DFT results

1. amorphous InGaZnO4 (cooled at 270 K/ps), Ga atom (neighbours O at 1.86, 1.86, 1.88, 2.09 and 2.14 Å; nearest metal Ga at 3.22 Å; 6.81 Å from the defect) at an O vacancy holding one H (charge 0; as H on metal; the missing O was bonded to 1 In and 2 Ga; nearest metals Ga at 1.7 Å, Ga at 1.7 Å, Zn at 2.9 Å, In at 3.4 Å and Zn at 3.5 Å): r2SCAN (remark: a learned potential made the glass; this form is never the stable one in HSE06) net s spin on the atom (in its PAW sphere) 0.003 electrons, net p spin on the atom (in its PAW sphere) 0.002 electrons, net d spin on the atom (in its PAW sphere) 0.001 electrons